CaMgAu₄ in F-43m by HSE -> N(E) within ~0.2 eV of EF 0.460 states/eV per atom
rock-salt YSe in Fm-3m by PBEsol+SOC -> N(E) within ~0.2 eV of EF 0.517 states/eV per atom, Fermi velocity averaged over the Fermi surface 8.137 10⁵ m/s
ZrVCu₂Sn₄ in P4mm, constrained to the ZrVCu₂Ge₄ lattice by HSE12s -> N(E) within ~0.2 eV of EF 0.143 states/eV per atom
GePb₅C₂ in Pm by r²SCAN (remark: doubtful: the k-mesh, or the interpolation on it, may be too coarse) -> N(E) within ~0.2 eV of EF 0.379 states/eV per atom